LAK on r2SCAN geometries gives a Zn atom (neighbours O at 1.98, 1.98, 2.06 and 2.15 Å; nearest metal Ga at 2.82 Å; 2.01 Å from the defect) at an O vacancy (charge +1; the missing O was bonded to 2 Ga and 1 Zn; nearest metals Ga at 1.6 Å, Zn at 2.0 Å, Ga at 2.5 Å, Zn at 2.9 Å and Ga at 3.1 Å) in amorphous Ga-Zn-O with Ga:Zn = 2:1 (remark: a learned potential made the glass; this form is never the stable one in HSE06) a l = 0 component of the spin population in the atom's PAW augmentation sphere of 0.008 electrons, a p-projected spin density integrated over the atomic PAW sphere of 0.007 electrons and a n_d↑ − n_d↓ in the atom's PAW sphere of 0.013 electrons.
ωB97M-V//ωB97X-D3(BJ) gives the gas-phase dissociative electron attachment e⁻ + GaMe2(NiPr2) → GaMe2 + NiPr2⁻ (remark: not checked against measurements) a thermochemical threshold at 0 K of 2.61 eV.
harmonic transition-state theory on r2SCAN+rVV10//rev-vdW-DF2 predicts that dissociation of adsorbed CH3NC(CH2)NCH3 into CH3NC(CH2)NCH2* and H* on Si-terminated NiSi2(111) (remark: the same calculation in rev-vdW-DF2 missed its lab check on barriers; the barrier may be too low, as DFT didn't follow the whole path) has a log10 of the rate constant of the forward reaction in s⁻¹ at 200 °C of 1.6, a log10 of the rate constant of the forward reaction in s⁻¹ at 300 °C of 3.6, a log10 of the rate constant of the forward reaction in s⁻¹ at 400 °C of 5.1 and a log10(k_rev/s⁻¹) at 300 °C, per site at unit coverages of 4.6.
B2GP-PLYP-D3(BJ)//ωB97X-D3(BJ) gives the gas-phase electron–TaCl2 collision process yielding the TaCl⁺ fragment ion, a neutral Cl atom and 2 free electrons (remark: not checked against measurements; a ground state's spin is unsure) a thermochemical threshold at 0 K of 12.57 eV.